Simulation summary

Calculations on MgMo₂N₆W in R3m with DFT-r2SCAN yield a mean atomic volume of 9.5 Å^3/atom.

Calculations on Cu₃GaZn₂ in P3̄m1 with DFT-r2SCAN yield a mean atomic volume of 12.6 Å^3/atom.

With r2SCAN+rVV10, we obtain for TlBiTe2 in P63/mmc a mean atomic volume of 34.9 Å^3/atom.

With DFT-r2SCAN, we obtain for indium β-alumina (Al₁₁InO₁₇) a mean atomic volume of 10.7 Å^3/atom.

With DFT-r2SCAN, we obtain for AsCd₂P₃Si₂ in C2 a mean atomic volume of 21.8 Å^3/atom.

Calculations on AgCdLiSe₄Sn in I4̄ with DFT-r2SCAN yield a mean atomic volume of 27.0 Å^3/atom.

Calculations on SSeTi in P6₃mc (no spin) with r2SCAN+rVV10 yield a mean atomic volume of 20.5 Å^3/atom.

Calculations on BCo₆Zr₂ in Fm3̄m with DFT-r2SCAN yield a mean atomic volume of 11.8 Å^3/atom.

With PBE0, we obtain for FeO₂Zn in P4̄m2 a mean atomic volume of 12.1 Å^3/atom.

Calculations on Sc2Ni2GeTe in I-42d with DFT-r2SCAN yield a mean atomic volume of 17.6 Å^3/atom.

With DFT-HSE06, we obtain for O₆PoTi₂ in Pbcn a mean atomic volume of 11.3 Å^3/atom.

With DFT-HSE06, we obtain for Ag₂Mo₉Se₁₁Tl₂ in C2/c a mean atomic volume of 22.0 Å^3/atom.

With DFT-r2SCAN, we obtain for Al₂BeO₆Ti in Pnma a mean atomic volume of 8.8 Å^3/atom.

With DFT-r2SCAN, we obtain for F₆GeHg in R3̄ a mean atomic volume of 13.4 Å^3/atom.

With DFT-r2SCAN, we obtain for Na2Li10Sn3Sb in P4/mmm a mean atomic volume of 19.0 Å^3/atom.

With DFT-r2SCAN, we obtain for Be₄Te₅Zn in I4̄ a mean atomic volume of 23.7 Å^3/atom.